Computed values

Compound	Space group	Theory	Remark	Result
In3Sc2P5	R-3m	MACE-MPA-0 (machine-learned potential)	-	single-crystal elastic constant C44 26.29 GPa; Poisson's ratio from the Hill-averaged bulk and shear moduli 0.330; longitudinal wave velocity of the polycrystalline aggregate 5.189 km/s; speed of sound (shear waves, polycrystal) 2.616 km/s; Debye temperature from elastic constants 320.3 K
tetragonal Fe₅Co₄Ni	P4/mmm	MACE-MPA-0 (machine-learned potential)	-	single-crystal elastic constant C44 137.6 GPa; Poisson's ratio from the Hill-averaged bulk and shear moduli 0.298; longitudinal wave velocity of the polycrystalline aggregate 6.284 km/s; speed of sound (shear waves, polycrystal) 3.371 km/s; Debye temperature from elastic constants 493.8 K
tetragonal YbMn₂Pb₂	I4/mmm	MACE-MPA-0 (machine-learned potential)	not the ground state	single-crystal elastic constant C44 20.24 GPa; Poisson's ratio from the Hill-averaged bulk and shear moduli 0.412
trigonal Fe₃Co₄Pt₃	P3m1	EAM (force field)	-	single-crystal elastic constant C44 53.56 GPa; Poisson's ratio from the Hill-averaged bulk and shear moduli 0.373; longitudinal wave velocity of the polycrystalline aggregate 4.289 km/s; speed of sound (shear waves, polycrystal) 1.929 km/s; Debye temperature from elastic constants 281.0 K